crystal & space group & system & method & result & experimental value \\
\hline
Zn2SnSiN4 & I-4 & neutral Sn-site vacancy (VSn), 40-site supercell & HSE06 & computed maximum gap around the Fermi energy 1.790 eV; computed energy gap between occupied and unoccupied states 1.790 eV; total magnetic moment per cell 4 μB; largest on-site spin moment 0.577 μB & - \\
LaPO4 & P6_222 & Sn replacing P (SnP), 1 of 6 replaced & PBEsol & computed maximum gap around the Fermi energy 4.280 eV; computed energy gap between occupied and unoccupied states 0.000 eV & undoped LaPO4 (P21/c): band gap = 8.7 eV \\